First-principles data

Formula; Functional; q(Co) (Hirshfeld, reactant 1) [e]; Length of the oxygen–hydrogen bond that reacts in the second reactant [angstrom]; Mayer's bond order for the reacting oxygen-hydrogen bond in the second-listed reactant; net atomic charge of O in the second reactant from Hirshfeld analysis [e]
Co(CH₂CHCH₂)(CO)₂ + CH₃OH → CoH(CH₂CHCH₂)(CH₃O)(CO)₂ (gas phase, oxidative addition); ωB97X-D3(BJ); -0.01; 0.96; 0.98; -0.26